crystal & theory & Al-H distance (reacting bond in the first reactant) [Å] & Al-H Mayer bond order (reacting bond in the first reactant) & Hirshfeld charge on the Al in the first reactant [e] & H-N distance (reacting bond in the second reactant) [Å] & H-N Mayer bond order (reacting bond in the second reactant) \\
\hline
gas-phase protolytic ligand exchange between AlH(CH3)2 and HN(CH3)2 forming Al(N(CH3)2)(CH3)2 and H2 & ωB97X-D3(BJ) & 1.59 & 0.94 & 0.55 & 1.01 & 0.98 \\